Calculated properties

At the AM05 level, Na2TaNbO6 (space group R3) (+2% biaxial strain in the (0001) plane, other dimensions held) (remark: doubtful) shows a reciprocal of the direction-averaged inverse hole effective mass of 2.962 mₑ. At the optB88-vdW level, Hf2ZrS6 (space group P-3m1) (+1.5% shear strain between [11-20] and [1-100]) shows a reciprocal of the direction-averaged inverse hole effective mass of 0.709 mₑ, a strain energy per atom of 0.943 meV/atom and a tangential stress of 0.911 GPa. According to LDA, SnO2 (tin dioxide) (space group P3121) (remark: doubtful) has a reciprocal of the direction-averaged inverse hole effective mass of 2.772 mₑ. According to GGA-PBEsol, GeSc2Se2Te2 (space group Imm2) (remark: doubtful: the gap is so narrow that the bands may be inverted) has a reciprocal of the direction-averaged inverse hole effective mass of 0.247 mₑ. According to LDA, YScO3 (yttrium scandate) (space group P2/m) (under biaxial strain of -1% in the (001) plane) has a reciprocal of the direction-averaged inverse hole effective mass of 0.869 mₑ. According to RPBE+SOC, the indium gallium aluminum phosphide InGaAlP3 (space group P3m1) has a reciprocal of the direction-averaged inverse hole effective mass of 0.266 mₑ. According to PW91, willemite-II silicon nitride (remark: doubtful) has a reciprocal of the direction-averaged inverse hole effective mass of 1.351 mₑ. At the GGA-PBEsol level, Hf2N2S (space group P63/mmc) (-4.5% biaxial strain in the (0001) plane, other dimensions held) shows a reciprocal of the direction-averaged inverse hole effective mass of 0.406 mₑ, a strain energy per atom of 95.22 meV/atom and a mean in-plane stress (negative in compression) of -26.98 GPa. Experiment gives unstrained CdS (P63mc) a hole mass of 0.8 m_e (density-of-states). According to PBE+D3(BJ), wurtzite CdS (space group P63mc) (+2.25% shear strain between [11-20] and [0001]) has a reciprocal of the direction-averaged inverse hole effective mass of 0.336 mₑ, a strain energy per atom of 0.544 meV/atom and a tangential stress of 0.301 GPa. According to GGA-PBE, PbMgSe2 (space group P3m1) has a reciprocal of the direction-averaged inverse hole effective mass of 0.579 mₑ. According to GGA-PBE, Zn3Cd2Se4Te (space group Imm2) (+3% biaxial strain parallel to (001), zero out-of-plane strain) (remark: doubtful) has a reciprocal of the direction-averaged inverse hole effective mass of 0.145 mₑ. At the r²SCAN level, the scandium indium aluminum nitride ScInAl2N4 (space group P3m1) shows a reciprocal of the direction-averaged inverse hole effective mass of 0.610 mₑ, an isotropic shear modulus μ (Hill approximation) of 68.60 GPa, a Young's modulus (Voigt–Reuss–Hill average) of 181.3 GPa, a stiffness matrix element C11 of 277.8 GPa and a stiffness matrix element C12 of 113.0 GPa.